Formula; Space group; Case; Theory; Remark; Result
Rb2Mn3O4; C2/c; -; PBE+U; -; formation energy from the elements -1.79 eV per atom
PdNiIn2Bi; P3m1; +0.75% biaxial strain in the (10-10) plane; r2SCAN meta-GGA; -; "cell parameter along the c axis 5.975 Å; D_calc 9.649 g/cm3; average nearest-neighbor distance 2.757 Å; smallest first-neighbour distance of indium 2.732 Å; maximum first-shell bond length around indium 3.283 Å; (10-10) out-of-plane strain -0.990 %"
CaTl2Se2O8; R-3m; -; vdW-DF-cx; doubtful: it includes the strain energy of another functional's geometry; formation energy from the elements -1.04 eV per atom
CH4; I-43m; at 1 GPa; rVV10; doubtful: two programs disagree under rVV10; mean atomic volume 7.7 Å^3/atom
2H-YCuO2; P63/mmc; -3% biaxial strain in the (0001) plane; DFT (PBEsol); -; mean atomic volume 14.5 Å^3/atom
C14H16Cu2N8S4; P-1; at 1.5 GPa; rVV10; -; net magnetization 0.05 Bohr magnetons per atom
NbAl6; C2/m; -; PET-OMAD-S (machine-learned potential); -; lowest Γ-point phonon frequency excluding acoustic modes (imaginary reported as negative) 97.55 cm⁻¹
NiCu9; Cm; -1% uniaxial strain along [001]; DFT (PBEsol); -; mean atomic volume 11.2 Å^3/atom
TaCoSi; P-42m; -; DFT (PBEsol); -; formation energy from the elements -0.35 eV per atom
RhC6N6H3; P-31m; +1.2% biaxial strain in the (0001) plane; DFT (PBEsol); -; "directional harmonic mean hole mass ⟨1/mh*⟩⁻¹ 2.771 mₑ; strain energy per atom 0.066 meV/atom; half-trace of the in-plane stress tensor (compression negative) 0.175 GPa"
Mo5Ge3; I4/mcm; +1.5% uniaxial strain along [001], other dimensions held; DFT (PBEsol); -; "DOS near EF (about ±0.4 eV) 0.701 states/eV per atom; strain energy per atom 3.813 meV/atom; uniaxial tensile stress (negative in compression) 5.306 GPa"
TiPtNiZn; I-4m2; -; WC; -; mean atomic volume 13.3 Å^3/atom
RbCuSe; P63/mmc; -; HSE06 hybrid DFT; -; computed bandgap 1.30 eV
ordered Zn0.5Cd0.5GeP1.5As0.5; P1; -; r2SCAN meta-GGA; -; "D_calc 4.672 g/cm3; average nearest-neighbor distance 2.376 Å; a-axis lattice constant 5.635 Å; lattice parameter b 5.663 Å; cell parameter along the c axis 6.749 Å; avg. NN distance at the Zn site (4 neighbors) 2.412 Å"
RbLi2BrCl2; Immm; -0.8% uniaxial strain along [010]; HSE06 hybrid DFT; -; "a-axis lattice constant 4.253 Å; lattice parameter b 5.366 Å; cell parameter along the c axis 13.04 Å; D_calc 2.792 g/cm3; average nearest-neighbor distance 2.616 Å; smallest first-neighbour distance of rubidium 3.424 Å"
ordered Mg0.2Hg0.8S0.8Se0.2; Imm2; -; r2SCAN meta-GGA; doubtful: the gap is so narrow that the bands may be inverted; directional harmonic mean hole mass ⟨1/mh*⟩⁻¹ 0.114 mₑ